Simulation summary

r2SCAN+SOC predicts that V₃Mn₄Co (space group P4/mmm, #123) has a spin-only magnetisation of 0.61 T.
r2SCAN+rVV10 gives Ba4RhSe (space group C2/m) a rigidity modulus of 6.1 GPa, a Young's modulus of 15.9 GPa, a lateral contraction ratio ν of 0.30, a density ρ of 4.42 g/cm^3, a B of 11.5 GPa and a universal anisotropy factor AU of 2.2.
r2SCAN+U shifted to the HSE06 gap predicts that Ca₂LaFe₂GaO₈ (space group Pm, #6) has a static refractive index n(0) of 2.03, a high-frequency dielectric constant ε∞ of 4.14, a real part of the complex refractive index at 589 nm of 2.09, a long-wavelength Δn of 0.044, a birefringence Δn at 589 nm of 0.052 and an Abbe number Vd of 24.
r2SCAN gives Ba₂Ni₂Ag (space group Immm, #71) a bare conduction-electron plasma energy Ep of 2.94 eV, a smallest eigenvalue of the unscreened plasma frequency tensor of 1.73 eV, a ħω of the lowest plasmon of 8.52 eV, a solar absorptivity of the opaque material of 47 %, a visible light transmission (VLT) through a 10 nm film of 28 % and a hyperbolic bandwidth of 0.00 eV.